Calculated properties

sodium metagallate, slab model of the (010) surface, about 7 Å thick, with K for the outermost Na by DFT (PBEsol) -> average nearest-neighbour interatomic distance 1.952 Å, separation of the outermost nuclei along the surface normal 6.571 Å, distance from a substituted site to the nearest host atom in the film 2.640 Å
monoclinic GeSSe (space group P21/c), freestanding sheet, 1 layer by r2SCAN+D3(BJ) -> formation energy per atom -0.3 eV/atom
orthorhombic Na2CoS2 (space group Ibam), Sb dopant on a S site, 1 in 12 by PET-OMat-S (machine-learned potential) -> substitution energy 1.8 eV
cubic manganese mononitride (space group Fm-3m) by mBEEF (remark: not the ground state) -> N(E) within ~0.4 eV of EF 0.514 states/eV per atom, degree of spin polarisation around EF 3.95 %, max. atomic spin moment ms 3.039 Bohr magnetons; vs experiment: MnN (θ, tetragonally distorted rocksalt, I4/mmm): ordered moment = 3.3 μB (for Mn, 298 K, neutron powder diffraction)